| crystal | symmetry | system | theory | remark | result |
|---|---|---|---|---|---|
| H diffusion along the (10-13)[1-210] symmetric tilt grain boundary in hcp Ru | - | - | DFT-PBEsol | the same calculation in r2SCAN missed its lab check | H interstitial migration barrier along [1-210] 0.50 eV; H interstitial migration barrier along [30-3-2] 1.01 eV |
| reactant-side complex (gas-phase ligand exchange, MoBr4 + SiCl4 → MoBr3Cl + SiBrCl3) | - | spin triplet | ωB97X-D3(BJ) | - | interatomic distance R(Mo-Br) for the bond cleaved during the reaction 2.36 angstrom; Mayer bond order of the reaction's scissile Mo–Br bond 1.15; interatomic distance R(Si-Cl) for the bond cleaved during the reaction 2.02 angstrom; Mayer bond order of the reaction's scissile Si–Cl bond 1.20; Mo-Cl internuclear distance for the bond formed in going from reactants to products 3.63 angstrom; Mayer bond index of the Mo-Cl bond that the reaction creates 0.06 |
| C | Fd-3m, #227 | point defect Co_{C}, μ_tot(q = -1) = 2 μB, μ_tot(q = -2) = 3 μB | DFT-HSE06 | - | ΔQ (-1/-2) 0.80 amu^½ Å; ΔR_max between charge states -1 and -2 0.10 angstrom |
| gaseous IrCp(vtms)(CO) | - | name: carbonyl(cyclopentadienyl)(vinyltrimethylsilane)iridium | PBE0-D3(BJ)//ωB97X-D3(BJ) | not checked against measurements; the ion is at best metastable; a dipole-bound anion wouldn't show in this basis | AEA 0.05 eV |
| AlInP2 | P-4m2, #115 | point defect Zr_{In}, at the chemical-potential limit giving the lowest formation energy, Δμ(Zr) = -2.99 eV, Δμ(In) = -0.62 eV (elemental references) | r2SCAN with HSE06 band edges | not checked against measurements | defect formation energy at the valence band maximum (q = +1) 1.01 eV; defect formation energy at the valence band maximum (q = -1) 4.78 eV; formation energy ΔEf with the Fermi level at the center of the bandgap 2.14 eV |
| elementary step Al(CH3)Cl2* → Al(CH3)Cl* + Cl* over Al/Co-terminated CoAl(110) with 13.2 Al adatoms per nm² | - | 0.91 nm² surface supercell | harmonic transition-state theory on r2SCAN+rVV10//rev-vdW-DF2 | the same calculation in rev-vdW-DF2 missed its lab check on clean surfaces' barriers; the saddle has no imaginary mode on a rigid slab; the slab's lower magnetic state isn't used; may be too fast, as any rise to the separated fragments isn't counted; a reactant or product has no intact minimum; further bonds break past the saddle | log10 of the fraction of gas-phase collisions with the surface that lead to reaction at 300 °C 0.0 |
| gaseous WCl5(OSiMe3) | - | name: pentachloro(trimethylsiloxo)tungsten | binary-encounter-Bethe (BEB) theory on Hartree-Fock orbitals with an ωB97M-V threshold | not checked against measurements | total electron-impact ionization cross section Q_ion(12 eV) 0.578 Å²; total electron-impact ionization cross section Q_ion(15 eV) 3.19 Å²; total electron-impact ionization cross section Q_ion(20 eV) 10.5 Å²; total electron-impact ionization cross section Q_ion(30 eV) 20.9 Å²; total electron-impact ionization cross section Q_ion(50 eV) 29.6 Å²; total electron-impact ionization cross section Q_ion(70 eV) 31.3 Å² |
| amorphous In-Zn-O with In:Zn = 1:3 | - | Zn atom (bonded to 4 O; 3.99 Å from the defect) (the higher in coupling of 2 such) at an O vacancy with one H 3.9 Å away (charge -1; as H on metal; the missing O was bonded to 1 In and 3 Zn; the metals nearest to the vacant site are Zn at 1.5 Å, Zn at 1.7 Å, Zn at 1.8 Å, Zn at 2.6 Å and Zn at 2.9 Å) | LAK on r2SCAN geometries | such values missed their lab check; a learned potential made the glass; metals trap two of the electrons, and in HSE06 such forms are almost never as stable as charge +1 | C_Q(⁶⁷Zn) -18.8 MHz |
| low quartz (SiO2) | - | Li_{i}–Mg_{Si}, charge 0, spin 1/2, about C1 symmetry, nucleus: O with 2 Si at 1.60 to 1.63 Å, 2.53 Å from the atom with the most spin | PBEsol on HSE06 geometries | - | isotropic ¹⁷O HFCC -5.50 MHz; anisotropic part b of the ¹⁷O hyperfine interaction (A∥ = a_iso + 2b) -12.1 MHz; ¹⁷O quadrupolar coupling constant CQ -4.43 MHz; net spin within the atom's Voronoi cell 0.071 electrons |
| amorphous ZrO2 | - | reaction Zr-O + CH3OH → Zr-OCH3 + H-O of one molecule with one Zr-O bond, at one 2.18 Å bond picked for a low product, with the attacked Zr bonded to 6 O, and the leaving O to 4 Zr at angles of 100°, 103° and 106° to the bond | r2SCAN+rVV10 | a learned potential made the glass; other bonds change too; the attacked bond doesn't fully break | zero-point correction to ETS, with the free gas and the empty glass as reference -0.01 eV; ZPE correction to the reaction energy (from the gas-phase molecule and pristine glass) 0.09 eV |
| amorphous In-Zn oxide (In:Zn = 1:2) | - | Zn atom (neighbours O at 1.93, 1.96, 1.97 and 2.05 Å; nearest metal Zn at 3.08 Å; 2.43 Å from the defect) at interstitial H (charge +1; as a hydroxyl; nearest metals Zn at 2.4 Å, Zn at 2.5 Å, Zn at 2.6 Å, Zn at 2.7 Å and In at 2.7 Å) | HSE06 ΔSCF on r2SCAN geometries | not checked against measurements; a learned potential made the glass; without the cell's charged background, about 0.2 eV higher per unit of positive charge | ΔEB(Zn 2p) with respect to the pristine-film Zn average 0.15 eV |
| zinc-blende ZnS | F-43m | vacancy of S next to a vacancy of S, charge -2, atom: S with 4 Zn at 2.30 to 2.86 Å, 3.6 Å from the defect | DFT-r2SCAN | the vacancy's electrons may be shared out unevenly | ground-state q_Bader(S) -0.95 e; S Bader charge variation ΔQ with respect to the perfect lattice -0.01 e |
| clean p(2×2)-reconstructed Si0.5Ge0.5(100) surface with asymmetric dimers | - | Cl atom (bonded to Si, and to Si of the surface) of intact adsorbed Si2Cl6, θ = 0.82 nm⁻² | PBEsol ΔSCF on r2SCAN+rVV10 geometries | its lab check passed, but had no case like this; one random arrangement of the alloy; at best metastable, as a reacted form is lower | Cl 2p3/2 BE (vs. E_vac of the adsorbate-free surface, one-point calibration to experiment) 204.58 eV |
| ZrHfO4 | Pc, #7 | point defect Au_{Hf}, μ_tot(q = 0) = 1 μB, μ_tot(q = -1) = 0 μB | DFT-r2SCAN | such values missed their lab check | emission FWHM at 0 K for electron capture in charge state 0 0.50 eV |
| the gas-phase abstraction CoH(PF3)4 + H → Co(PF3)4 + H2 | - | - | ωB97X-D3(BJ) | - | entropy of reaction at 298 K and 1 bar 38.4 J/(mol K); zero-point energy correction to the reaction enthalpy 2.3 kJ/mol |
| Rh(111) (clean) | - | band of the bend of NH bonded to N and two Rh (the higher in wavenumber of 2 such; one mode per cell) at the reacting site after the step N2H4 → NHNH2* + H* (N2H4 dissociates at a bond to H), 1.0 nm² supercell | rev-vdW-DF2 | such values missed their lab check in r2SCAN+rVV10; the product may have lower forms | ν̃_harm 1268 cm^-1 |